Computed values

Ca6N3IF2 in P-3m1, #164 by r2SCAN => n(N 2p) per atom summed over filled states 4.9, normalized first moment of the occupied N 2p projected density of states about the VBM -0.68 eV, n(I 5p) per atom summed over filled states 5.7, normalized first moment of the occupied I 5p projected density of states about the VBM -3.10 eV, n(F 2p) per atom summed over filled states 5.8, normalized first moment of the occupied F 2p projected density of states about the VBM -6.28 eV
In2PdIrBa in P4/nmm, #129 by r2SCAN => 450 nm reflectance 52 %, 550 nm reflectance 59 %, 633 nm reflectance 59 %, 650 nm reflectance 59 %
AgNi4La2As3 in P-4m2, #115 by r2SCAN => enthalpy of formation -0.76 eV atom⁻¹
BiCaRbCl6 in P-31c, #163 by r²SCAN+rVV10 => energy above the hull (EAH) 26 meV atom⁻¹, cohesive energy (E_coh) 3.50 eV atom⁻¹, calculated density 3.05 g/cm^3, spin-orbit-corrected formation energy per atom -1.956 eV atom⁻¹
MoF4 in P1, #1 by r²SCAN+U+rVV10 shifted to the HSE06 gap => refractive index at 589 nm at 21° to the c axis 1.74, refractive index at 589 nm for light polarized at 12° to b 1.75, refractive index for 589 nm light polarised parallel to the a-axis 1.81
BiY6P2S3 in C2/m, #12 by r2SCAN => ρ × λ (worst axis) 38.8 ×10⁻¹⁶ Ω m²
YAcC3N6 in R3, #146 by r2SCAN => electron effective mass 1.50 m0
SnSrSe3 in Pnma, #62 by r²SCAN+rVV10 => hydrostatic pressure coefficient of the energy gap -5.5 meV/GPa, calculated band-gap deformation potential dE_g/d ln V 0.28 eV, calculated aV (lowest direct gap) 0.16 eV, modulus of hydrostatic compression 52.1 GPa
In3Ba4 in C2/c, #15 by r2SCAN => N(EF) 0.84 per eV per atom
ordered Cs0.5RbLi0.5O in Pnnm, #58 by r²SCAN+rVV10 => enthalpy of formation -1.31 eV atom⁻¹
AcCe2Na3Te6 in C2/m, #12 by r²SCAN+rVV10 => minimum Ce–Te interatomic distance 3.20 Å, minimum Na–Te interatomic distance 3.21 Å, minimum Ac–Te interatomic distance 3.30 Å
ZnCu4Ca in F-43m, #216 by r2SCAN => 450 nm reflectance 55 %, 550 nm reflectance 63 %, 633 nm reflectance 62 %, 650 nm reflectance 61 %